## HfZrN2 in P-6m2
PET-OMAD-S (machine-learned potential) results
remark: without LO-TO splitting
maximum zone-center phonon frequency (no LO-TO splitting): 636 cm⁻¹

## Mg3Zn2O5 in C2/m
PBE results
remark: without LO-TO splitting
maximum zone-center phonon frequency (no LO-TO splitting): 541 cm⁻¹

## W2MoS3Se3 in Cm
SevenNet-0+D3(BJ) (machine-learned potential) results
remark: without LO-TO splitting
maximum zone-center phonon frequency (no LO-TO splitting): 396 cm⁻¹

## Ag-Al compound Ag3Al4 in R3m
EAM (force field) results
remark: doubtful: it relaxed to a cell whose proportions differ from the given one's by over 8%; without LO-TO splitting
maximum zone-center phonon frequency (no LO-TO splitting): 289 cm⁻¹

## Sc3Al2N5 in Immm
PET-OMat-S+D3(BJ) (machine-learned potential) results
remark: without LO-TO splitting
maximum zone-center phonon frequency (no LO-TO splitting): 712 cm⁻¹

## InAlO3 (indium aluminum oxide) in Cc
PBE results
remark: without LO-TO splitting
maximum zone-center phonon frequency (no LO-TO splitting): 778 cm⁻¹

## Ti-W compound TiW4 in C2/m
EAM (force field) results
remark: without LO-TO splitting
maximum zone-center phonon frequency (no LO-TO splitting): 296 cm⁻¹

## Ag-Cu-Al compound AgCuAl in C2/m
PET-OMat-S (machine-learned potential) results
remark: without LO-TO splitting
maximum zone-center phonon frequency (no LO-TO splitting): 320 cm⁻¹

## Co-Cu compound CoCu in P-3m1
MEAM (force field) results
remark: without LO-TO splitting
maximum zone-center phonon frequency (no LO-TO splitting): 260 cm⁻¹

## Ga2AlAsSb2 in P3m1
PET-OMAD-S (machine-learned potential) results
remark: without LO-TO splitting
maximum zone-center phonon frequency (no LO-TO splitting): 346 cm⁻¹

## InGaSb2 in P3m1
SevenNet-0 (machine-learned potential) results
remark: without LO-TO splitting
maximum zone-center phonon frequency (no LO-TO splitting): 171 cm⁻¹

## NaLiNb2Br12 in Pc
MACE-MPA-0+D3(BJ) (machine-learned potential) results
remark: without LO-TO splitting
maximum zone-center phonon frequency (no LO-TO splitting): 280 cm⁻¹

## In2CTe in R3m
PET-OMAD-S+D3(BJ) (machine-learned potential) results
remark: without LO-TO splitting
maximum zone-center phonon frequency (no LO-TO splitting): 505 cm⁻¹

## Ti2NbCN2 in Immm
SevenNet-0 (machine-learned potential) results
remark: without LO-TO splitting
maximum zone-center phonon frequency (no LO-TO splitting): 551 cm⁻¹

## ZnSiN2 in P3m1
PBE results
remark: without LO-TO splitting
maximum zone-center phonon frequency (no LO-TO splitting): 986 cm⁻¹

## Zn2PBr in R3m
LDA results
remark: without LO-TO splitting
maximum zone-center phonon frequency (no LO-TO splitting): 363 cm⁻¹

## ordered Mg0.4Hg0.4Zn0.2Te in Cm
PBEsol results
remark: without LO-TO splitting
maximum zone-center phonon frequency (no LO-TO splitting): 261 cm⁻¹

## MnFePtGa in F-43m
PBE results
remark: without LO-TO splitting
maximum zone-center phonon frequency (no LO-TO splitting): 226 cm⁻¹

## HfMoN2 (hafnium molybdenum nitride) in P-6m2
PET-OMat-S (machine-learned potential) results
remark: without LO-TO splitting
maximum zone-center phonon frequency (no LO-TO splitting): 561 cm⁻¹

## Cd2HgS2Te in P3m1
Stillinger-Weber (force field) results
remark: without LO-TO splitting
maximum zone-center phonon frequency (no LO-TO splitting): 351 cm⁻¹

## SnGeSb2Te5 in Cm
PBEsol results
remark: without LO-TO splitting
maximum zone-center phonon frequency (no LO-TO splitting): 147 cm⁻¹

## VTaC2 (vanadium tantalum carbide) in P4/mmm
PBE results
remark: without LO-TO splitting
maximum zone-center phonon frequency (no LO-TO splitting): 674 cm⁻¹

## WRuO4 (tungsten ruthenium oxide) in Cmmm
PW91 results
remark: without LO-TO splitting
maximum zone-center phonon frequency (no LO-TO splitting): 746 cm⁻¹

## YScInN3 in C2/m
PBEsol results
remark: without LO-TO splitting
maximum zone-center phonon frequency (no LO-TO splitting): 559 cm⁻¹

## Fe-Pt-Pd-Ni compound Fe3PtPdNi in Amm2
MACE-MPA-0 (machine-learned potential) results
remark: without LO-TO splitting
maximum zone-center phonon frequency (no LO-TO splitting): 219 cm⁻¹

## Sc2BiO4Br in P4/mmm
PBE results
remark: without LO-TO splitting
maximum zone-center phonon frequency (no LO-TO splitting): 486 cm⁻¹

## Pb6S5Se in C2/m
PBE results
remark: without LO-TO splitting
maximum zone-center phonon frequency (no LO-TO splitting): 214 cm⁻¹

## HfTa2Mo2C5 (hafnium tantalum molybdenum carbide) in C2/m
PBE results
remark: without LO-TO splitting
maximum zone-center phonon frequency (no LO-TO splitting): 688 cm⁻¹

## ordered BiBr1.5I1.5 in Cm
MACE-MPA-0+D3(BJ) (machine-learned potential) results
remark: without LO-TO splitting
maximum zone-center phonon frequency (no LO-TO splitting): 160 cm⁻¹

## ordered Mg0.5Cd0.25Zn0.25O in P3m1
MACE-MPA-0 (machine-learned potential) results
remark: without LO-TO splitting
maximum zone-center phonon frequency (no LO-TO splitting): 567 cm⁻¹

## ordered Si1.5Ge0.5C in P3m1
PBEsol results
remark: without LO-TO splitting
maximum zone-center phonon frequency (no LO-TO splitting): 879 cm⁻¹

## In4AlAs5 in R3m
PBE results
remark: without LO-TO splitting
maximum zone-center phonon frequency (no LO-TO splitting): 340 cm⁻¹